Simulation summary

Y$_2$CdGe$_2$ [P4/mbm] was studied in r2SCAN, where its principal component of the electric field gradient at the yttrium site equals 3.54 ×10²¹ V/m², its η$_Q$(Y) equals 0.94, its principal component of the electric field gradient at the cadmium site equals -3.73 ×10²¹ V/m², its η$_Q$(Cd) equals 0.00, its principal component of the electric field gradient at the germanium site equals -11.4 ×10²¹ V/m² and its η$_Q$(Ge) equals 0.38.